Calculated properties

We ran r2SCAN meta-GGA on an O atom (bonded to 1 In, 1 Ga and 1 Zn at 1.85 to 2.11 Å) in InGaZnO4 (amorphous, low density, 5.24 g/cm³) (pristine structure from quench run 2) (remark: such values missed their lab check; a learned potential made the glass) and found that its quadrupole coupling C_Q of ¹⁷O is 6.47 MHz and its field-gradient asymmetry η is 0.66.